CdZnSeTe in P3m1, substitutional Bi impurity at the Te site (Bi_Te) (site 3 of 3), 1 out of 9
functional: DFT (PBE)
lattice constant a: 4.355 Å
lattice constant c: 21.73 Å
mean distance from the doped site to its 4 nearest neighbours: 2.734 Å
change in volume per atom: 0.198 %

Ge2Si3 in R3m
functional: DFT (PBE)
lattice constant a: 3.951 Å
lattice constant c: 48.31 Å